When the band of the antisymmetric Ru-C stretch of CH bonded to two C and Ru (mixed with the skeletal bend at CH bonded to two C and Ru; one mode per cell) at the reacting site before the step O-Ru(C5H5)* + H2O + H2O → O-Ru(OH)* + CpH + H2O (earlier: RuCp2 binds at O-H and loses Cp as CpH) on α-cristobalite SiO2(101) surface with 4.9 single silanol groups per nm² (computational cell 1.6 nm² in area) is calculated with DFT (PBEsol), the mean bond distance of the stretching bonds is 2.079 Å.